Simulation summary

When Ca₆ZrO₈ (space group Fm3̄m) is calculated with r2SCAN meta-GGA, the heat of formation is -3.3 eV/atom.
When AlZr₆N₄ (space group P6₃/mmc) is calculated with r2SCAN meta-GGA, the heat of formation is -1.5 eV/atom.
When Ti9O2N4 (space group P-3c1) is calculated with r2SCAN meta-GGA, the heat of formation is -1.8 eV/atom.
We ran r2SCAN meta-GGA on ThCu4Au (space group F-43m) and found that its heat of formation is -0.3 eV/atom.
When Mg₁₅CdB₁₄₄N₁₆ (space group R3m) is calculated with r2SCAN meta-GGA, the heat of formation is -0.4 eV/atom.
When Al₅₃SbN₅₄ (space group R3) is calculated with r2SCAN meta-GGA, the heat of formation is -1.6 eV/atom.
When Sr₅P₈ (space group C2/m) is calculated with r2SCAN meta-GGA, the heat of formation is -1.1 eV/atom.
We ran HSEsol on Pb₁₁CdSn₄Te₁₆ (space group Cm) and found that its heat of formation is -0.4 eV/atom.
When Ag₃InI₆ (space group C2) is calculated with r2SCAN+rVV10, the heat of formation is -0.4 eV/atom.
We ran r2SCAN+U on inverse spinel FeGa₂O₄ (space group Imma) and found that its heat of formation is -2.0 eV/atom.
When Ca₂SnGeSi₂O₁₀ (space group P1̄) is calculated with r2SCAN meta-GGA, the heat of formation is -2.7 eV/atom.
When GaMo4Se4S4 (space group F-43m) is calculated with r2SCAN meta-GGA, the heat of formation is -0.8 eV/atom.